DFT results

rev-vdW-DF2 gives atomic Si on the ferromagnetic Co(0001) surface (Si at its most stable site, 2.1 atoms/nm²) a z(Si) − z(top atoms of clean surface) of 1.69 Å, a shortest Si–Co distance of 2.25 Å, a Si Bader charge of 0.38 e and a change in the slab's magnetic moment of -1.2 μB.
rev-vdW-DF2 predicts that Si substituting for one Rh atom 0.7 Å beneath the stepped Rh(211) surface has a z(Si) − z(top atoms of clean surface) of -0.84 Å, a Si displacement from the ideal lattice site of 0.13 Å, a shortest Si–Rh distance of 2.53 Å, a Si Bader charge of 0.67 e and a largest shift in a host atom's position of 0.17 Å.
rev-vdW-DF2 gives Si in place of one Mo atom 5.0 Å below the Si-terminated tetragonal MoSi2(112) surface a z(Si) − z(top atoms of clean surface) of -4.71 Å, a Si displacement from the ideal lattice site of 0.36 Å, a Si–Si separation to the closest silicon atom of 2.51 Å, a shortest Si–Mo distance of 2.91 Å, a Si Bader charge of -0.04 e and a largest shift in a host atom's position of 0.39 Å.
rev-vdW-DF2 predicts that Si in place of one Ir atom 4.4 Å below the Al/Ir-terminated IrAl(110) surface has a z(Si) − z(top atoms of clean surface) of -4.19 Å, a Si displacement from the ideal lattice site of 0.24 Å, a shortest Si–Al distance of 2.61 Å, a shortest Si–Ir distance of 2.72 Å, a Si Bader charge of -0.41 e and a largest shift in a host atom's position of 0.16 Å.
rev-vdW-DF2 predicts that one Si atom filling a single Co vacancy 0.2 Å beneath the Al/Co-terminated (110) facet of CoAl has a z(Si) − z(top atoms of clean surface) of 0.01 Å, a Si displacement from the ideal lattice site of 0.21 Å, a shortest Si–Co distance of 2.51 Å, a shortest Si–Al distance of 2.59 Å, a Si Bader charge of -1.03 e and a largest shift in a host atom's position of 0.34 Å.